r²SCAN + Landauer transport predicts that F at the Σ9 (114)[1-10] symmetric tilt boundary in body-centred cubic Mo (interstitial solute, 1.19×10¹⁴ atoms/cm²) (remark: this method missed its lab check on pure metals' clean boundaries) has a RA_doped − RA_clean of 0.059 fΩ m², a resistance-area product of 0.950 fΩ m², a R̄ of 53.9 % and a ballistic Landauer conductance per unit area of 0.5672 ×10¹⁵ S/m². PBEsol + Landauer transport gives the 86° asymmetric grain boundary (8 -9 1 5)/(4 -3 -1 -15) containing O solute atoms in close-packed hexagonal Ru (energetically lowest configuration sampled, 7.72 solute atoms per square nanometre) (remark: the same calculation in r2SCAN missed its lab check on pure metals' clean boundaries; the solute changed the boundary's structure; a lower structure may exist) a RA_doped − RA_clean of 0.162 fΩ m², a resistance-area product of 0.977 fΩ m², a mean electron reflectance with the (8 -9 1 5) grain as the incident side of 58.8 %, a mean electron reflectance with the (4 -3 -1 -15) grain as the incident side of 64.1 % and a ballistic Landauer conductance per unit area of 0.6290 ×10¹⁵ S/m². LDA + Landauer transport predicts that Ru at the Σ5 (001) twist grain boundary in fcc Cu (substituting for Cu, 3.13 solute atoms per nm²) (remark: the same calculation in r2SCAN missed its lab check on pure metals' clean boundaries; what a magnetic solute adds depends strongly on the functional; the functionals differ on the solute's moment; may not be converged; its magnetic state is unsure) has a RA_doped − RA_clean of 0.456 fΩ m², a resistance-area product of 0.616 fΩ m², a R̄ of 40.6 % and a ballistic Landauer conductance per unit area of 0.6593 ×10¹⁵ S/m².